Q: What does r2SCAN+rVV10 give for BAs(110)/SrTiO3(110)?
A: The work of separation W_sep is 1.09 J/m^2, the shortest nearest-neighbor distance across the interface is 1.41 angstrom and the dipole-induced potential shift at the interface is 0.964 eV.

Q: What does r2SCAN+rVV10 give for Ga2Se3(010)/ZnGeP2(110)?
A: The work of separation W_sep is 1.40 J/m^2, the shortest nearest-neighbor distance across the interface is 2.30 angstrom and the dipole-induced potential shift at the interface is -0.644 eV.